RPBE//r²SCAN+rVV10 run on adsorbate-free α-Al2O3(0001), ligand transfer O* + Hhfac → O-H* + hfac*, which hands hfac to a top Al atom (originally bonded to 3 O), surface unit cell of 1.37 nm² (remark: not checked against measurements; a barrierless path may exist; a higher saddle may lie on the way; a lower path may exist; the saddle covers only a later part of the step; the saddle covers only part of the step; the saddle may be that of another motion) finished: reverse barrier = -0.04 eV